Simulation summary

## Ga2BiAsO8 (space group Cmmm), constrained to the Ga2BiSbO8 lattice
r2SCAN meta-GGA results
remark: doubtful: differences from other cells or methods may come from unequal k-meshes, smearings or other settings
min. optical phonon freq. at Γ (imag. as negative): 107.0 1/cm

## TaPtGe (space group P21/m), on the lattice of VPtGe
HSE06 hybrid DFT results
calculated band gap: 0.0 eV

## NbIrTiAl (space group F-43m)
HSE06 hybrid DFT results
remark: not the ground state
total magnetic moment per atom: 0.7 μB/atom

## In2Al3As5 (space group I-4m2), at 2 GPa
r2SCANh results
calculated band gap: 2.1 eV